DFT results

GGA-PBEsol gives Al4PN3 (space group P-43m, no. 215) a bulk modulus B_0 of 156 GPa. PET-OMat-S (machine-learned potential) gives VMnSr2O6 (space group P4/mmm, no. 123) a bulk modulus B_0 of 126 GPa. PET-OMat-S (machine-learned potential) gives AlSc2N3 (space group Immm) a bulk modulus B_0 of 209 GPa. Measurements on GeTe (R3m) find a bulk modulus of 49.9 GPa. GGA-PBEsol predicts that cubic germanium monotelluride (space group Fm-3m, no. 225) has a bulk modulus B_0 of 57 GPa. PET-OMat-S (machine-learned potential) predicts that palladium monosilicide (PdSi) (space group P213, no. 198) has a bulk modulus B_0 of 138 GPa. When ZnS (Fm-3m) is measured, the bulk modulus is 103.6 GPa (6-coordinate, high-pressure phase). revPBE gives rock-salt ZnS (space group Fm-3m) a bulk modulus B_0 of 87 GPa. SevenNet-0 (machine-learned potential) predicts that Pb2SbF (space group P4/mmm, no. 123) has a bulk modulus B_0 of 46 GPa. PET-OMat-S (machine-learned potential) gives Zn4SSe2Te (space group Aem2, no. 39) a bulk modulus B_0 of 54 GPa. GGA-PBE gives Ga3InSb4 (space group Pm, no. 6) a bulk modulus B_0 of 42 GPa. PET-MAD-S 1.6 (machine-learned potential) predicts that In2CuAg (space group Pmm2, no. 25) has a bulk modulus B_0 of 66 GPa. MACE-MPA-0 (machine-learned potential) predicts that Na2TeO (space group P31m, no. 157) has a bulk modulus B_0 of 23 GPa. PET-OMat-S (machine-learned potential) predicts that Lu2CsCAs (space group P4mm, no. 99) has a bulk modulus B_0 of 29 GPa. rev-vdW-DF2 gives Hg4CdS5 (space group I-4m2, no. 119) a bulk modulus B_0 of 54 GPa. As measured, La2O3 (A-type hexagonal, P-3m1) has a bulk modulus of 113 GPa. r²SCAN predicts that lanthanum(III) oxide (La2O3) (space group P-4m2, no. 115) has a bulk modulus B_0 of 96 GPa. MACE-MPA-0 (machine-learned potential) gives Sr3Sb4 (space group Fdd2, no. 43) a bulk modulus B_0 of 29 GPa. MACE-MPA-0 (machine-learned potential) predicts that Co5IrTi2 (space group Amm2, no. 38) has a bulk modulus B_0 of 187 GPa.